Calculated properties

r2SCAN+rVV10 run on amorphous Hf77Ti12Si11 oxide (remark: a learned potential made the glass; this method failed its lab check; its conductivities tend to be low) finished: Allen-Feldman thermal conductivity (600 K) = 0.954 W/(m K)